First-principles data

At the RS-DDH+SOC level, MgGeF6 in Fm-3m (on the lattice of MgTiF6) shows a calculated direct band gap of 11.76 eV.